DFT results

Within a thermal average over PBEsol's bands (fitted to HSE06's, with spin-orbit coupling), ordered Ge<sub>0.125</sub>Si<sub>0.875</sub>C (No. 25) (carriers: holes) (remark: not converged) is found to have a holes' conductivity mass on HSE06's bands of 0.691 mₑ.
Be<sub>3</sub>MgTe<sub>4</sub> (No. 121) (carriers: holes) was studied in PBEsol, with the gap widened to HSE06's, where its electronic permittivity with the gap widened to HSE06's equals 6.3 and its static permittivity with the gap widened to HSE06's equals 8.2.